rev-vdW-DF2 predicts that CH3CHI adsorbed on Ru(0001) precovered with 1.3 PhEt per nm² (1.59 nm² cell, PhEt: ethylbenzene) (remark: an adsorbed state may be short-lived) has a shortest bond from adsorbate H to surface Ru of 1.97 Å, a shortest bond from adsorbate I to surface Ru of 2.69 Å, a longest C-H bond length within the adsorbate of 1.22 Å, a C-C bond length within the adsorbate of 1.44 Å and a C-I bond length within the adsorbate of 2.15 Å.